DFT results

- parallel MgCl2/ZrS2 bilayer (MgCl2 on top) in AbC CaB stacking, atomic planes listed from the bottom, A/B/C for anions, layers strained to share one in-plane unit cell: HSE06-D3(BJ) on r²SCAN+rVV10 geometries (remark: not checked against measurements) electrostatic potential offset between vacuum plateaus (top minus bottom) 73.3 mV
- a bilayer of PtSSe (Se-Pt-S from the bottom) on PtS2 midway between AbC AcB and AbC BaC stacking, sites lettered from the bottom, anions in capitals, strained to a common lattice: HSE06-D3(BJ) on r²SCAN+rVV10 geometries (remark: not checked against measurements) electrostatic potential offset between vacuum plateaus (top minus bottom) -684.7 mV
- two-layer SnSSe on PtSe2 heterostructure in the AbC AcB stacking, with S-Sn-Se sequence from the bottom in the top layer, atomic planes listed from the bottom, A/B/C for anions, layers strained to share one in-plane unit cell: HSE06-D3(BJ) on r²SCAN+rVV10 geometries (remark: not checked against measurements) electrostatic potential offset between vacuum plateaus (top minus bottom) 430.1 mV
- bilayer of WSiGeN4 (N-Si-N-W-N-Ge-N from the bottom) on MoSi2N4 midway between AbBcBbA BaAcAaB and AbBcBbA CbBaBbC stacking, atomic planes listed from the bottom, A/B/C for anions, layers strained to share one in-plane unit cell: HSE06-D3(BJ) on r²SCAN+rVV10 geometries (remark: not checked against measurements) electrostatic potential offset between vacuum plateaus (top minus bottom) -563.2 mV
- parallel bilayer of GaSe-type InS on ZrSe2 in AbC CaaC stacking, atomic planes listed from the bottom, A/B/C for anions, layers strained to share one in-plane unit cell: rev-vdW-DF2 (remark: not checked against measurements) electrostatic potential offset between vacuum plateaus (top minus bottom) 75.5 mV
- a bilayer of α-In2Se3-type Al2Te3 (fourfold side down) in AbBcA AcCbA stacking, sites lettered from the bottom, anions in capitals: optB86b-vdW (remark: not checked against measurements; rough, as the gap is nearly or fully closed) electrostatic potential offset between vacuum plateaus (top minus bottom) -2096.7 mV
- a bilayer of H-WSeTe (Se-W-Te from the bottom) midway between AbA BcB and AbA CaC stacking, sites lettered from the bottom, anions in capitals: HSE06-D3(BJ) on r²SCAN+rVV10 geometries (remark: not checked against measurements) electrostatic potential offset between vacuum plateaus (top minus bottom) 1448.5 mV
- ZrSSe (Se-Zr-S from the bottom) on GaSe bilayer with the GaSe layer on AbbA and the ZrSSe layer on BaC sites, atomic planes listed from the bottom, A/B/C for anions, layers strained to share one in-plane unit cell: optB86b-vdW (remark: not checked against measurements) electrostatic potential offset between vacuum plateaus (top minus bottom) 3.0 mV, rigid-layer shear mode frequency 12.1 cm-1, rigid-layer LBM frequency 29.6 cm-1